With PET-MAD-S 1.6 (machine-learned potential), we obtain for In2PbBr6 (space group R3) an average volume per atom of 34.1 Å3/atom.

Calculations on Ra2AsI (space group R-3m) with PET-MAD-S 1.6 (machine-learned potential) yield an average volume per atom of 47.2 Å3/atom.

Calculations on MoGeC2 (space group P3m1) with HSE06 yield an average volume per atom of 12.2 Å3/atom.

With r2SCAN50, we obtain for PbHg3Te4 (space group P-43m) an average volume per atom of 37.2 Å3/atom.